DFT results

We ran r2SCAN-D4/SMD//B3LYP-D4 with 12 explicit outer waters on the aqueous-phase conversion of [Mg(NO₃)(H₂O)₅]⁺ to [Mg(NO₃)(OH)(H₂O)₄] with release of H⁺ (ligand, in any protonation state: nitrate) (remark: the same calculation in ωB97M-V/SMD missed its lab check; the method's mean absolute error on like measurements is 2.6 log units) and found that its acid ionization constant (pK_a) at 25 °C is 5.5.
We ran HISS + transition-state theory with a kT/h prefactor on a near-interface Si dangling bond with one Si–Si and two Si–O back bonds in a stack of SiO₂ on Si₀.₇₅Ge₀.₂₅(110) coherently strained to Si (1.4 Å into the amorphous SiO2 from interface 1, total charge 0, reaction: Si-H + HCl → Si-Cl + H2) (remark: one path at one site in one model; the products have a lower arrangement; not checked against measurements) and found that its decadic logarithm of the ZPVE-corrected rate constant of the reverse reaction in s⁻¹ at 125 °C is -8.8 and its decadic logarithm of the ZPVE-corrected rate constant of the reverse reaction in s⁻¹ at 400 °C is 0.3.
When OH adsorbed on GaN(10-10), with one OH on each top Ga and one H on each top N (undissociated, 1.01 molecules/nm²) is calculated with HSE06-D3//r2SCAN+rVV10 (remark: not checked against measurements; at best metastable, as a reacted form is lower in r2SCAN+rVV10), the adsorption energy (negative if bound) is -0.47 eV.
We ran r2SCAN+rVV10 on Sc-for-S substitution in a freestanding 2H-phase WS₂ monolayer (remark: not checked against measurements) and found that its charge-neutral formation energy using hcp scandium and alpha-sulfur as chemical-potential references is 2.32 eV.
When the gas-phase dissociative ionization e⁻ + Mo(CO)5(NMe3) → Mo(CO)5⁺ + NMe3 + 2 e⁻ is calculated with B2GP-PLYP-D3(BJ)//ωB97X-D3(BJ) (remark: not checked against measurements), the thermodynamic threshold (T = 0 K) is 9.93 eV.
When the reaction Al(C2H5)(dmap)* → Al(dmap)* + C2H5* on Al-terminated NiAl(100) (dmap: 1-dimethylamino-2-propoxide) is calculated with harmonic transition-state theory on RPBE//rev-vdW-DF2 (remark: the barrier may be far too high, as the path may not begin at the reactant's lowest pose; no saddle, as the path falls straight to the products), the log10 k_fwd (s⁻¹) at 200 °C is 9.3, the log10 k_fwd (s⁻¹) at 300 °C is 9.8, the log10 k_fwd (s⁻¹) at 400 °C is 10.2 and the log10 of the reverse rate constant in s⁻¹ at 300 °C, per site at unit coverages is 4.8.
We ran r2SCAN+rVV10 on an N dangling bond (backed by three Ga) near the interface of SiO2 on the polar faces of Al0.25Ga0.75N (1.0 Å into the Al0.25Ga0.75N from interface 2, the N face, (000-1), of Al0.25Ga0.75N against SiO2, total charge 0, reaction: N-H + H′2 → N-H′ + HH′) (remark: one path at one site in one model; not checked against measurements) and found that its initial-state energy relative to the isolated neutral passivated site and gas-phase H₂ is -0.12 eV, its ETS − [E(neutral passivated site) + E(H₂, gas)] is 3.27 eV and its energy of the final state with respect to the neutral passivated site alone and a free H₂ molecule is -0.12 eV.
When the recoil ejection of F from the surface of initially bare Al(100), then modified (added F: 18.9 per nm²) (kick along the outward normal to the F atom, which has 1 F-Al bond to the surface and lies 0.01 Å below the highest atom, 1.27 nm² cell at 0 K, one trajectory after a recoil of 9.075 eV) is calculated with r2SCAN molecular dynamics, the F height change z(5.75 fs) − z(0) is 0.54 Å, the F height change z(12.21 fs) − z(0) is 1.07 Å, the F height change z(18.4 fs) − z(0) is 1.50 Å, the F height change z(27.13 fs) − z(0) is 2.01 Å, the F height change z(37.36 fs) − z(0) is 2.51 Å and the F height change z(50.8 fs) − z(0) is 3.07 Å.
We ran r2SCAN on an O vacancy with added 2 H near the interface of amorphous Al2O3 on β-Ga2O3(-201) (3.3 Å into the β-Ga2O3 from interface 1) (remark: one site in one model; a metastable level in HSE06; the passivant doesn't stay bonded at the defect; the same calculation in HSE06 missed its lab check) and found that its ε(+4/+3) above the β-Ga₂O₃ valence band maximum is 2.81 eV.
When the reaction OH(surface) + HBr(g) → Br(surface) + H2O(g) on OH-covered m-ZrO₂(001) with 7.5 nm⁻² bridge-bonded OH, after one-for-one Br-for-OH exchange of 3.7 OH nm⁻² (1.07 nm² slab cell) is calculated with r2SCAN+rVV10 (remark: not checked against measurements), the coverage-averaged reaction energy, 0 → this coverage is -0.03 eV and the mean ΔE_rxn from 1.9 nm⁻² up to this coverage is -0.02 eV.
We ran r2SCAN on r2SCAN+rVV10 geometries on an unsupported 6-cation-layer (010) slab cleaved from ferroelectric o-Hf₀.₅Zr₀.₅O₂ (Pca21) (P ∥ c, alternating Hf/Zr planes, 2 HF(ads)/27 Å² on each face) (remark: not checked against measurements; the bare film is only metastable) and found that its average adsorption energy E_ads per HF molecule, referenced to the clean slab (negative if favourable) is -2.414 eV.
When Hg on Ti's site in tetragonal SrTiO3 in I4/mcm (charge -2) is calculated with r2SCAN (remark: such values missed their lab check), the initial-state O 1s core-level shift (CLS) in binding energy vs. pristine bulk, mean over 6 atoms 2.2 Å from the defect centre is -0.06 eV.
We ran r2SCAN+rVV10 on zinc blende GaN with Be on 16.7% of the cation sites and Ge on 16.7% of the cation sites (stress-free, one quasi-random Ga32Be8Ge8N48 cell) (remark: not checked against measurements) and found that its unit-cell parameter a is 4.397 Å.
We ran rev-vdW-DF2 on Ru(cymene)(tmm) adsorbed on Ru(0001) precovered with 5.0 O per nm² (1.59 nm² cell, cymene: p-cymene, tmm: trimethylenemethane) (remark: this method missed its lab check on clean surfaces) and found that its adsorption energy E_ads (negative = bound) is -1.53 eV and its change in adsorption energy relative to the clean surface (positive = weaker binding) is 0.26 eV.
When an O atom (neighbours Ga at 1.82 Å (which has 4 O), Ga at 1.89 Å (4 O), Ga at 2.12 Å (5 O); 2.59 Å from the defect) at an O vacancy (charge 0; the missing O was bonded to 3 Ga; nearest metals Ga at 1.4 Å, Ga at 1.7 Å, Ga at 2.1 Å, Ga at 3.1 Å and Ga at 3.6 Å) in a-In-Ga-O (cation ratio In:Ga = 1:5) (spectral broadening 1 eV, measured ZnO peak used as the energy calibration standard) is calculated with r2SCAN with a full core hole (remark: not checked against measurements; a learned potential made the glass), the absolute height of the 1st of 4 peaks in the oxygen K-edge absorption spectrum is 0.43 Mb, the O K-edge XAS peak cross-section (peak 2 of 4) is 1.13 Mb, the photoabsorption cross-section σ at the 3rd of 4 O K-edge peaks is 0.71 Mb and the O K-edge NEXAFS peak height (absolute cross section, 4th of 4 peaks) is 0.59 Mb.
We ran rev-vdW-DF2 on the reaction SiBr3Cl* → SiBr2Cl* + Br* on Mo/Si-terminated tetragonal MoSi2(110) (remark: the barrier may be too low, as DFT didn't follow the whole path) and found that its length of the breaking Si-Br bond in the transition state is 3.77 Å, its ν‡ (magnitude of the imaginary frequency, fixed slab) is 19 cm^-1, its transition-state net Bader charge of the adsorbate is -0.93 e and its ΔZPE‡ (forward) is 0.00 eV.
We ran LAK on r2SCAN geometries on a Zn atom (with a share of the trapped electrons; neighbours O at 1.90, 2.03 and 2.11 Å; nearest metal Ga at 2.43 Å; 2.58 Å from the defect) at an O vacancy holding one H (charge -1; as H on metal; the missing O was bonded to 1 Ga and 3 Zn; nearest metals Zn at 1.7 Å, Zn at 1.9 Å, Ga at 2.2 Å, Zn at 2.6 Å and Ga at 3.2 Å) in a-Ga-Zn-O (cation ratio Ga:Zn = 1:1) (remark: such values missed their lab check; a learned potential made the glass; metals trap two of the electrons) and found that its zinc-67 quadrupolar coupling C_Q is 35.2 MHz and its EFG asymmetry parameter η is 0.63.
When arsenic on the selenium site in zinc selenide (total spin moment of 1 μB in the 0 charge state and 0 μB in the -1 charge state) is calculated with DD-r2SCAN (remark: the carrier changes its orbital on the way; from an extrapolated curve; such barriers missed their lab check, and real ones can be far lower), the classical hole trapping barrier from configuration-coordinate potential energy curves, defect charge -1 before capture is 0.17 eV.
When an ordered monolayer of the carboxylic acid C7H6O2 (R-COOH → RCOO* + ½ H2, R = phenyl) on adsorbate-free Ta(110) surface (surface density 3.72 molecules per nm², 2 in each cell) is calculated with optB88-vdW on rev-vdW-DF2 geometries (remark: not checked against measurements; noisy by about 0.05 eV), the bare-substrate work function is 4.99 eV.
We ran HSE06 ΔSCF on r2SCAN+rVV10 geometries on an F atom (in F3S; bonded to S) of reacted SF4 (split into F3S (on Hf and O) and F (on Hf)) on bare monoclinic HfO2(-111) (coverage 0.76 per nm²) (remark: its lab check passed, but had no case like this; other products may be lower) and found that its F 1s binding energy (referenced to the vacuum level of the adsorbate-free surface, calibrated to one measured line) is 692.78 eV.
When SiH2I2 adsorbed on Ru/Si-terminated CsCl-type RuSi(110) precovered with 16.5 Ru per nm² (slab cell with a surface area of 0.97 nm²) is calculated with rev-vdW-DF2 (remark: the program warned about an electronic state; an adsorbed state may be short-lived; it may split as it lands), the Bader charge on the adsorbate (net) is 0.21 e, the ΔΦ_ads is -1.30 eV and the maximum harmonic vibrational wavenumber of the adsorbate is 2180 cm^-1.
When a Ga atom (bonded to 4 O; 2.57 Å from the defect) at interstitial H (charge +1; as a hydroxyl; nearest metals In at 2.5 Å, Ga at 2.6 Å, In at 2.7 Å, In at 2.7 Å and In at 2.7 Å) in a-InGaZnO (In:Ga:Zn = 3:1:1) is calculated with r2SCAN (remark: such values missed their lab check; a learned potential made the glass), the gallium-71 quadrupolar coupling C_Q is -10.4 MHz and the EFG asymmetry parameter η is 0.06.
When the fluorine-nitrogen pair (F_{O}–N_{O}) in hexagonal lanthanum oxide (charge -1, spin 1/2, on the O site with 6 La at a mean 2.73 Å and the O site with 4 La at a mean 2.39 Å, about Cs symmetry, nucleus: O with 4 La at 2.32 to 2.46 Å, 2.46 Å from the atom with the most spin, mean of 2 alike) is calculated with PBEsol on HSE06 geometries (remark: this charge is never the stable one; the defect's images may have set the spin's place), the isotropic hyperfine interaction with the oxygen-17 nucleus is -0.34 MHz, the uniaxial hyperfine constant b of the oxygen-17 nucleus (A∥ = a + 2b) is -2.54 MHz and the integrated spin magnetization in the atom's Voronoi volume is 0.050 electrons.
When an O atom (neighbours Ga at 1.86 Å (which has 4 O), Zn at 2.02 Å (4 O), Zn at 2.03 Å (4 O), Zn at 2.11 Å (4 O)) in amorphous In-Ga-Zn oxide (In:Ga:Zn = 1:3:6) (defect-free, quenched sample 8, 1 eV broadening, energy scale calibrated to ZnO's measured peak) is calculated with r2SCAN with half a core hole (remark: not checked against measurements; a learned potential made the glass), the absolute height of the 1st of 4 peaks in the oxygen K-edge absorption spectrum is 1.26 Mb, the O K-edge XAS peak cross-section (peak 2 of 4) is 1.60 Mb, the photoabsorption cross-section σ at the 3rd of 4 O K-edge peaks is 0.45 Mb and the O K-edge NEXAFS peak height (absolute cross section, 4th of 4 peaks) is 0.56 Mb.